First-principles data

Crystal, Symmetry, Theory, Density [g/cm³], Energy above competing phases [meV/atom], Cohesive energy [eV/atom], States at Fermi level [per eV per atom]
Pb2Zr11N10, C2/m, r2SCAN meta-GGA, 7.98, 30, 6.75, 0.22
triclinic Ca-Ni-Au compound Ca₂NiAu, P1̄, r2SCAN meta-GGA, 5.90, 76, 3.50, 0.43